RPBE//rev-vdW-DF2 run on SiF2(CH3)2* dissociation into SiF2CH3* and CH3* on Ru(0001) finished: saddle-point energy with respect to the gaseous reactant = 1.73 eV
RPBE//rev-vdW-DF2 run on decomposition of surface-bound NH3 to surface-bound NH2 and H on Mo(110) with 4.5 coadsorbed N(CH3)2 per nm², 1.12 nm² surface supercell (remark: the barrier may be too high, as the path starts above the reactants' lowest state; the layer rearranges into a higher form than its reference, and a lower one may exist; any barrier to entering the layer is left out) finished: saddle-point energy with respect to the gaseous reactant = 1.11 eV
rev-vdW-DF2 run on BHF2(ads) → BHF(ads) + F(ads) on the Rh(111) surface (remark: this method missed its lab check; only an estimate, as no saddle converged; a reactant or product has no intact minimum) finished: saddle-point energy with respect to the gaseous reactant = 0.09 eV
RPBE//rev-vdW-DF2 run on AlHF2(ads) → AlHF(ads) + F(ads) on the Ir(111) surface (remark: the barrier may be too low, as DFT didn't follow the whole path; the barrier may be far too high, as the path may not begin at the reactant's lowest pose) finished: saddle-point energy with respect to the gaseous reactant = 0.69 eV